CoPtNi3Al3 [P4mm], (110) surface, 4.0 Å film by DFT-HSE06 -> theoretical band-gap energy 0.0 eV
zirconium titanium ruthenium nitride Zr2TiRuN4 [P2_1/m], (010)-oriented surface, film thickness 4.8 Å by DFT-r2SCAN -> theoretical band-gap energy 0.0 eV
AlSCl [P3m1] by DD-RSH-CAM -> theoretical band-gap energy 6.2 eV
AlTa2W5 [Pm] by MS1 -> theoretical band-gap energy 0.0 eV
BaPt4Al4, (101) film, about 8 Å thick (on the ordered crystal's own axes) by DFT-PBEsol -> theoretical band-gap energy 0.0 eV
intermetallic Ti2TaZn6 [P6/mmm] by DFT-r2SCAN -> theoretical band-gap energy 0.0 eV
intermetallic ZrBi (101) [P4/nmm], film thickness 13.4 Å by DFT-r2SCAN -> theoretical band-gap energy 0.0 eV
InGa5Sb3As3 [Pmm2] by PBEsol+D3(BJ) -> theoretical band-gap energy 0.0 eV
intermetallic CaMgBi, (100) thin film, film thickness ~9 Å, plane indexed on the ordered lattice, Ba replacing the outermost Ca atoms by DFT-HSE06 -> theoretical band-gap energy 0.0 eV
tantalum molybdenum nitride Ta2MoN3 [P-6m2], (11-20)-oriented surface, film thickness 8.7 Å by DFT-HSE06 -> theoretical band-gap energy 0.0 eV
Zr3NbC2N2 [P-6m2] by r2SCAN+D3(BJ) -> theoretical band-gap energy 0.0 eV
strontium indium arsenide Sr2InAs2 [Cmc2_1], (100)-oriented surface, film thickness 6.5 Å by DFT-HSE06 -> theoretical band-gap energy 0.0 eV
La4PSe2S [I4/mmm] by DFT-r2SCAN -> theoretical band-gap energy 0.0 eV
lithium iridium oxide Li4IrO4 [I4/m] by DFT-r2SCAN (remark: not the ground state; doubtful: two programs disagree under PBEsol) -> theoretical band-gap energy 1.1 eV
CaRhGeSi2 (100) [I4mm], film thickness 4.2 Å by DFT-HSE06 -> theoretical band-gap energy 0.0 eV
Ti8Ge4AlSnPb2 [C2/m] by LDA+SOC -> theoretical band-gap energy 0.0 eV
palladium indium germanide Pd5In2Ge [Pbam], (100)-oriented surface, film thickness 5.6 Å by DFT-PBEsol -> theoretical band-gap energy 0.0 eV
Zn2AlNO2 (100) [Cmc2_1], film thickness 4.7 Å by DFT-HSE06 -> theoretical band-gap energy 3.4 eV
intermetallic ScIrAl2 (001) [Cmcm], film thickness 14.0 Å by DFT-HSE06 -> theoretical band-gap energy 0.0 eV
copper sesquioxide (110) [Fdd2], film thickness 14.9 Å by DFT-r2SCAN (remark: doubtful: the gap is so narrow that the bands may be crossed or inverted) -> theoretical band-gap energy 0.1 eV
francium magnesium fluoride Fr2MgF4 [I4/mmm], (100)-oriented surface, film thickness 6.3 Å by DFT-HSE06 -> theoretical band-gap energy 5.3 eV
rubidium palladium hydride Rb2PdH2 [I4/mmm], (001)-oriented surface, film thickness 6.3 Å by DFT-HSE06 (remark: doubtful) -> theoretical band-gap energy 1.6 eV
intermetallic CaRuGa2 [R-3m] by DFT-HSE06 -> theoretical band-gap energy 0.0 eV
Sr2ZnPAs (100) [Cmc2_1], film thickness 4.2 Å by HISS -> theoretical band-gap energy 1.0 eV